Computed values

DFT-r2SCAN gives ScCuZn2 (F-43m, no. 216) an unscreened intraband plasma energy of 5.19 eV, a lowest volume plasmon energy Ep of 13.69 eV, a −ε1/ε2 at 633 nm of 0.47, an absorptance averaged over the solar spectrum in the opaque limit of 44 %, a visible light transmission (VLT) through a 10 nm film of 41 % and an absorptive part ε2 of the interband dielectric function averaged from 800 to 2500 nm of 23.
DFT-r2SCAN predicts that La3PtCu3 (Imm2, no. 44) has an unscreened intraband plasma energy of 3.33 eV, a lowest principal unscreened plasma frequency of 3.02 eV, a lowest volume plasmon energy Ep of 11.59 eV, a −ε1/ε2 at 633 nm of 0.47, an absorptance averaged over the solar spectrum in the opaque limit of 39 % and a visible light transmission (VLT) through a 10 nm film of 38 %.
DFT-r2SCAN gives Ag6Au (R-3m, no. 166) an unscreened intraband plasma energy of 8.33 eV, a lowest principal unscreened plasma frequency of 8.25 eV, a −ε1/ε2 at 633 nm of 11, an absorptance averaged over the solar spectrum in the opaque limit of 9 %, a visible light transmission (VLT) through a 10 nm film of 59 % and a spectral extent of optical hyperbolicity of 0.00 eV.
DFT-r2SCAN predicts that Ca2Ag3Ge (Fmmm, no. 69) has an unscreened intraband plasma energy of 3.64 eV, a lowest principal unscreened plasma frequency of 3.46 eV, a lowest volume plasmon energy Ep of 8.60 eV, a −ε1/ε2 at 633 nm of 0.71, an absorptance averaged over the solar spectrum in the opaque limit of 37 % and a visible light transmission (VLT) through a 10 nm film of 38 %.
DFT-r2SCAN gives Mg3Rh3Ge (R-3m) an unscreened intraband plasma energy of 3.71 eV, a lowest principal unscreened plasma frequency of 3.45 eV, a lowest volume plasmon energy Ep of 16.98 eV, an absorptance averaged over the solar spectrum in the opaque limit of 43 %, a visible light transmission (VLT) through a 10 nm film of 20 % and a spectral extent of optical hyperbolicity of 0.00 eV.
DFT-r2SCAN gives Mg2PdZn3 (R-3m, no. 166) an unscreened intraband plasma energy of 6.44 eV, a lowest principal unscreened plasma frequency of 5.85 eV, a lowest volume plasmon energy Ep of 11.70 eV, a −ε1/ε2 at 633 nm of 0.64, an absorptance averaged over the solar spectrum in the opaque limit of 29 % and a visible light transmission (VLT) through a 10 nm film of 23 %.
DFT-r2SCAN gives Ti5PtSb3 (P63/mcm, no. 193) an unscreened intraband plasma energy of 2.37 eV, a lowest principal unscreened plasma frequency of 2.10 eV, a lowest volume plasmon energy Ep of 17.04 eV, a −ε1/ε2 at 633 nm of 0.04, an absorptance averaged over the solar spectrum in the opaque limit of 45 % and a visible light transmission (VLT) through a 10 nm film of 28 %.
DFT-r2SCAN predicts that Ti3CoIr2 (P4/mmm, no. 123) has an unscreened intraband plasma energy of 3.91 eV, a lowest principal unscreened plasma frequency of 3.45 eV, a lowest volume plasmon energy Ep of 13.96 eV, an absorptance averaged over the solar spectrum in the opaque limit of 45 %, a visible light transmission (VLT) through a 10 nm film of 18 % and a spectral extent of optical hyperbolicity of 0.00 eV.
DFT-r2SCAN predicts that Ta2RhPd6 (C2/m, no. 12) has an unscreened intraband plasma energy of 3.43 eV, a lowest principal unscreened plasma frequency of 2.90 eV, a lowest volume plasmon energy Ep of 10.06 eV, an absorptance averaged over the solar spectrum in the opaque limit of 40 %, a visible light transmission (VLT) through a 10 nm film of 17 % and a spectral extent of optical hyperbolicity of 0.00 eV.
DFT-r2SCAN predicts that ordered Ta0.75Nb0.25 (Fm-3m, no. 225) has an unscreened intraband plasma energy of 8.83 eV, a lowest volume plasmon energy Ep of 22.01 eV, a −ε1/ε2 at 633 nm of 0.43, an absorptance averaged over the solar spectrum in the opaque limit of 32 %, a visible light transmission (VLT) through a 10 nm film of 40 % and an absorptive part ε2 of the interband dielectric function averaged from 800 to 2500 nm of 6.2.
DFT-r2SCAN predicts that CaAg2Sb2 (Cmcm, no. 63) has an unscreened intraband plasma energy of 4.84 eV, a lowest principal unscreened plasma frequency of 1.86 eV, a lowest volume plasmon energy Ep of 12.23 eV, a −ε1/ε2 at 633 nm of 0.22, an absorptance averaged over the solar spectrum in the opaque limit of 40 % and a visible light transmission (VLT) through a 10 nm film of 41 %.
DFT-r2SCAN gives Sc4Pd2AgZn (R-3m, no. 166) an unscreened intraband plasma energy of 4.80 eV, a lowest principal unscreened plasma frequency of 4.60 eV, a lowest volume plasmon energy Ep of 12.14 eV, a −ε1/ε2 at 633 nm of 0.56, an absorptance averaged over the solar spectrum in the opaque limit of 40 % and a visible light transmission (VLT) through a 10 nm film of 58 %.
DFT-r2SCAN gives ScZrAl (P4/nmm, no. 129) an unscreened intraband plasma energy of 3.15 eV, a lowest principal unscreened plasma frequency of 1.83 eV, a lowest volume plasmon energy Ep of 15.07 eV, a −ε1/ε2 at 633 nm of 0.06, an absorptance averaged over the solar spectrum in the opaque limit of 42 % and a visible light transmission (VLT) through a 10 nm film of 26 %.
DFT-r2SCAN gives LaMg10Ag2 (Fmmm) an unscreened intraband plasma energy of 4.03 eV, a lowest principal unscreened plasma frequency of 3.68 eV, a lowest volume plasmon energy Ep of 10.21 eV, a −ε1/ε2 at 633 nm of 1.1, an absorptance averaged over the solar spectrum in the opaque limit of 26 % and a visible light transmission (VLT) through a 10 nm film of 25 %.
DFT-r2SCAN predicts that TaFe2Ir (P4/mmm, no. 123) has an unscreened intraband plasma energy of 5.20 eV, a lowest principal unscreened plasma frequency of 5.12 eV, a lowest volume plasmon energy Ep of 15.75 eV, an absorptance averaged over the solar spectrum in the opaque limit of 39 %, a visible light transmission (VLT) through a 10 nm film of 16 % and a spectral extent of optical hyperbolicity of 0.00 eV.
DFT-r2SCAN gives Ba2EuReO6 (Fm-3m, no. 225) an unscreened intraband plasma energy of 1.66 eV, a lowest volume plasmon energy Ep of 1.34 eV, a width of the transparent window on the high-energy side of the plasmon of 2.25 eV, an absorptance averaged over the solar spectrum in the opaque limit of 69 %, a visible light transmission (VLT) through a 10 nm film of 97 % and an absorptive part ε2 of the interband dielectric function averaged from 800 to 2500 nm of 8.0.
DFT-r2SCAN gives Zr8N7 (C2/m, no. 12) an unscreened intraband plasma energy of 3.77 eV, a lowest principal unscreened plasma frequency of 3.45 eV, a lowest volume plasmon energy Ep of 15.15 eV, a −ε1/ε2 at 633 nm of 1.0, an absorptance averaged over the solar spectrum in the opaque limit of 29 % and a visible light transmission (VLT) through a 10 nm film of 32 %.
DFT-r2SCAN gives NbGe2 (Fddd) an unscreened intraband plasma energy of 3.70 eV, a lowest principal unscreened plasma frequency of 2.75 eV, a lowest volume plasmon energy Ep of 19.23 eV, an absorptance averaged over the solar spectrum in the opaque limit of 45 %, a visible light transmission (VLT) through a 10 nm film of 16 % and a spectral extent of optical hyperbolicity of 0.00 eV.
DFT-r2SCAN predicts that Nb4GaC3 (P63/mmc, no. 194) has an unscreened intraband plasma energy of 3.48 eV, a lowest principal unscreened plasma frequency of 2.69 eV, an absorptance averaged over the solar spectrum in the opaque limit of 44 %, a visible light transmission (VLT) through a 10 nm film of 14 % and an absorptive part ε2 of the interband dielectric function averaged from 800 to 2500 nm of 21.
DFT-r2SCAN predicts that NpRh3H (Pm-3m, no. 221) has an unscreened intraband plasma energy of 4.87 eV, a lowest volume plasmon energy Ep of 11.46 eV, an absorptance averaged over the solar spectrum in the opaque limit of 45 %, a visible light transmission (VLT) through a 10 nm film of 32 % and an absorptive part ε2 of the interband dielectric function averaged from 800 to 2500 nm of 34.
r²SCAN+rVV10 gives ThTe (Pm-3m) an unscreened intraband plasma energy of 4.38 eV, a lowest volume plasmon energy Ep of 15.74 eV, an absorptance averaged over the solar spectrum in the opaque limit of 50 %, a visible light transmission (VLT) through a 10 nm film of 45 % and an absorptive part ε2 of the interband dielectric function averaged from 800 to 2500 nm of 23.
DFT-r2SCAN gives Ag4Zn3 (P6/mmm, no. 191) an unscreened intraband plasma energy of 7.82 eV, a lowest principal unscreened plasma frequency of 7.42 eV, a lowest volume plasmon energy Ep of 7.35 eV, a −ε1/ε2 at 633 nm of 0.68, an absorptance averaged over the solar spectrum in the opaque limit of 23 % and a visible light transmission (VLT) through a 10 nm film of 23 %.
DFT-r2SCAN predicts that Ti4AlSi7 (I-4m2) has an unscreened intraband plasma energy of 2.53 eV, a lowest principal unscreened plasma frequency of 1.68 eV, a lowest volume plasmon energy Ep of 19.09 eV, an absorptance averaged over the solar spectrum in the opaque limit of 46 %, a visible light transmission (VLT) through a 10 nm film of 17 % and a spectral extent of optical hyperbolicity of 0.00 eV.
DFT-r2SCAN gives LaIn2Pb (P4/mmm) an unscreened intraband plasma energy of 6.33 eV, a lowest principal unscreened plasma frequency of 6.27 eV, a lowest volume plasmon energy Ep of 12.25 eV, a −ε1/ε2 at 633 nm of 0.87, an absorptance averaged over the solar spectrum in the opaque limit of 27 % and a visible light transmission (VLT) through a 10 nm film of 24 %.